First-principles data

Calculations on a Cd dopant on a Ga site (CdGa) in monoclinic GaIn3Se2S2 (No. 6) (1 out of 4) with DFT (PBE) yield a net spin magnetic moment per cell of 0.999 μB and a maximum local spin moment of 0.073 μB. Calculations on a neutral O self-interstitial (O_i) in monoclinic GeSiN2O (No. 8) (30-atom supercell) with DFT (PBEsol) yield a largest atomic shift in the host crystal of 0.513 Å. With DFT (PBEsol), we obtain for a Li dopant on a Ni site (LiNi) (next to 2 Cu and 6 Sn) in monoclinic Sn4CuAuNi2 (No. 10) (1 out of 8) a lattice parameter a of 5.177 Å, a unit cell dimension b of 4.096 Å, a unit cell dimension c of 7.004 Å, a mean distance between the dopant and its 8 nearest neighbours of 2.639 Å and a change in average atomic volume of 0.871 %. Calculations on Cs3CuO (P63/mmc) with hybrid DFT (HSE06) yield a calculated band gap of 2.43 eV. Calculations on the tetragonal PtBaSi3(100) surface (No. 107) (4.4 Å thin film) with WC yield a work function φ of 3.14 eV. Calculations on a nanosheet of monoclinic SnZrS4 (No. 10) (3-layer) with r²SCANh yield a calculated minimum direct energy gap of 1.779 eV. Calculations on a C dopant on a N site (CN) in hexagonal yttrium nitride (No. 194) (1 out of 24) with r²SCAN+rVV10 (remark: doubtful: it includes the strain energy of another functional's geometry) yield a substitution energy E_sub of 4.27 eV. With DFT (r2SCAN), we obtain for the rhombohedral AuPt(10-10) surface (No. 166) (4.9 Å thin film) an average DOS within approximately ±0.2 eV of the Fermi level of 0.921 states/eV per atom. With HSE06@PBE, we obtain for the (0001) surface of β-Ge3N4 (P63/m) (4.7 Å film) an ionization potential of 6.94 eV. Calculations on monoclinic SrBaTe2O6 (No. 6) with DFT (LDA) (remark: doubtful) yield an orientationally averaged effective hole mass (harmonic average) of 0.837 m_e. Calculations on orthorhombic Cu6SbAsSe8 (No. 38) with DFT (r2SCAN) yield an average DOS within approximately ±0.4 eV of the Fermi level of 0.336 states/eV per atom and a formation energy referenced to the I-42m phases of Cu3SbSe4 and Cu3AsSe4 of 2.458 meV per atom. With r²SCAN+D3(BJ), we obtain for 1T-titanium disulfide a lattice parameter a of 3.403 Å and a unit cell dimension c of 5.683 Å. Experiment gives TiS2 (P-3m1) a = 3.4, c = 5.69 Å (CdI2 type). With DFT (PBE), we obtain for monoclinic V2Nb2Ta2C5N (No. 6) (remark: doubtful: it includes the strain energy of another functional's geometry) a formation energy referenced to the P-6 phases of TaNbVN3 and TaNbVC3 of -2.203 meV per atom. Calculations on Rh2O3 (R-3c) with PBE0@PBE yield a calculated band gap of 2.85 eV. Experimentally, Rh2O3 (R-3c) has a band gap of 1.4 eV (I). Calculations on a N dopant on an O site (NO) (next to 1 Ge, 1 Si and 1 Ti) in orthorhombic SnGeTiSiO8 (No. 44) (1 out of 24) with DFT (r2SCAN) yield a net spin magnetic moment per cell of 1 μB and a maximum local spin moment of 0.640 μB. Calculations on the (001) surface of GaNbO4 (C2/m) (12.6 Å film) with HSE06@PBE yield an electron affinity (EA) of 2.75 eV. Calculations on trigonal CoFe5 (No. 164) (-0.8% biaxial strain in the (0001) plane ({111} of the parent cubic lattice)) with DFT (PBE) yield a lattice parameter a of 2.466 Å and a unit cell dimension c of 12.31 Å. With r²SCAN+D3(BJ), we obtain for a sheet of HfZrS4 (C2/m) (1 layer) a mean distance to the closest neighbouring atom of 2.547 Å, a vertical height h between the lowest and highest atoms of 2.880 Å, a lattice parameter a of 3.658 Å and a unit cell dimension b of 6.334 Å. Calculations on the rhombohedral Hg2SeTe(11-20) surface (No. 160) (6.7 Å thin film) with DFT (PBE) yield an electron affinity (EA) of 4.31 eV. With RPBE, we obtain for the (10-10) surface of MoNbAs2 (P-3m1) (8.6 Å film) (remark: doubtful: it includes the strain energy of another functional's geometry) a γ_surf of 1.25 J m⁻². With DFT (LDA), we obtain for neutral antisite S on the Mo sublattice (SMo) in a sheet of molybdenum disulfide (with +1.5% equibiaxial in-plane strain applied to a 36-atom cell) an ionization potential of 5.80 eV. Calculations on rhombohedral Pb4S3Se (No. 166) with hybrid DFT (HSE06) yield a calculated band gap of 0.96 eV. With hybrid DFT (HSE06), we obtain for the (001) surface of rutile TiO2 (P42/mnm) (7.4 Å film) an electron affinity (EA) of 3.56 eV. Measurements on TiO2 (rutile, P42/mnm) find an electron affinity of 4 eV. Calculations on the neutral Si vacancy (VSi) (site 1 of 2) in monoclinic GeSi3O8 (No. 5) (24-atom supercell) with RPBE yield a net spin magnetic moment per cell of 4 μB and a maximum local spin moment of 0.766 μB.